## InGa3As2Sb2 (#25), neutral native In interstitial, 32-atom cell
r²SCAN results
largest displacement magnitude among host-lattice atoms: 0.307 Å

## Pb6SSe2Te3 (#1), neutral F interstitial, 24-atom cell
GGA-PBEsol results
largest displacement magnitude among host-lattice atoms: 0.269 Å

## ordered YGa0.75Al0.25 (#25), neutral native Al interstitial, 32-atom cell
r²SCAN results
remark: doubtful: a label or description may not fit the structure that was computed
largest displacement magnitude among host-lattice atoms: 2.735 Å

## Hf3TaSe8 (P-3m1), neutral Hf interstitial, 36-atom cell
r2SCAN+D3(BJ) results
remark: doubtful: the result may have an error that comes from the set-up or the analysis
largest displacement magnitude among host-lattice atoms: 3.167 Å